Calculated properties

r²SCAN+D3(BJ) gives PtPdSe3S (Cm) a cell volume per atom of 21.6 Å³ per atom.
PET-MAD-S 1.6 (machine-learned potential) predicts that Ca2Pd2SnGe3 (Cm) has a cell volume per atom of 19.9 Å³ per atom.
PBEsol predicts that Ga5P4As (I-4m2) has a cell volume per atom of 20.6 Å³ per atom.
PET-OMat-S (machine-learned potential) predicts that CaAu3Zn3 (P63/m) has a cell volume per atom of 18.9 Å³ per atom.